Computed values

r2SCAN+rVV10 gives C20H14O4 (space group P-1) a calculated band gap of 2.44 eV.
HSE06 hybrid DFT predicts that C$_{18}$H$_{28}$N$_2$O$_9$ (space group C2) has a calculated band gap of 5.36 eV.
HSE06 hybrid DFT predicts that MgRuSi (space group Fmmm) has a calculated band gap of 0.00 eV.
r2SCAN+rVV10 predicts that TlTaS$_2$ (space group P6$_3$/mmc) has a calculated band gap of 0.00 eV.
r2SCAN meta-GGA gives TaZn2Ga (space group P4/mmm) a calculated band gap of 0.00 eV.
GW (G0W0 from r2SCAN) predicts that CdCON$_2$H$_4$Cl$_2$ (space group P$\bar{1}$) has a calculated band gap of 6.55 eV.
r2SCAN+rVV10 predicts that KAcSiSe$_4$ (space group P2$_1$/m) has a calculated band gap of 2.63 eV.
HSE06 hybrid DFT predicts that MnIn$_2$PaO$_6$ (space group R3) has a calculated band gap of 0.07 eV.
HSE06 hybrid DFT gives MnAl$_2$Se$_2$S$_2$ (space group C2) a calculated band gap of 3.55 eV.
r2SCAN+rVV10 gives NbOCl$_3$ (niobium oxytrichloride) (space group P$\bar{4}$2$_1$m) a calculated band gap of 3.16 eV.
HSE06 hybrid DFT gives Sn5Se4S (space group I4/mmm) a calculated band gap of 0.00 eV.
HSE06 hybrid DFT predicts that KPaWO$_6$ (space group Imma) has a calculated band gap of 3.45 eV.
HSE06 hybrid DFT predicts that Sr$_2$GaSnSe$_5$ (space group Cmc2$_1$) has a calculated band gap of 0.00 eV.
HSE06 hybrid DFT gives Ta$_{12}$O$_{29}$(PO$_4$) (space group C2) a calculated band gap of 0.00 eV.
r2SCAN+U predicts that Li$_2$PaPuCl$_8$ (space group P$\bar{1}$) has a calculated band gap of 0.00 eV.
HSE06 hybrid DFT gives Na$_3$InF$_6$ (sodium hexafluoroindate) (space group R$\bar{3}$) a calculated band gap of 7.58 eV.
r2SCAN meta-GGA gives Ra$_4$LaIr$_3$O$_{12}$ (space group C2/m) a calculated band gap of 0.13 eV.
r2SCAN+rVV10 predicts that CeSe2Br2 (space group P-1) has a calculated band gap of 0.64 eV.
HSE06 hybrid DFT gives LiCaAlN$_2$ (space group P2$_1$/c) a calculated band gap of 4.02 eV.
HSE06 hybrid DFT predicts that NaLiCa$_2$Cl$_6$ (space group R3) has a calculated band gap of 7.16 eV.
HSE06 hybrid DFT gives Fr$_2$PdH$_6$ (space group Fm$\bar{3}$m) a calculated band gap of 4.39 eV.
HSE06 hybrid DFT gives Mg$_2$GeSe$_4$ (space group I$\bar{4}$2m) a calculated band gap of 3.03 eV. As measured, Mg2GeSe4 (orthorhombic, Pnma) has a band gap of 2.02 eV (single crystal).
r2SCAN+U predicts that Rb2Ni(SeO4)2·6H2O (space group P21/c) has a calculated band gap of 4.32 eV.
HSE06 hybrid DFT gives NiIrF$_6$ (space group R$\bar{3}$) a calculated band gap of 2.12 eV.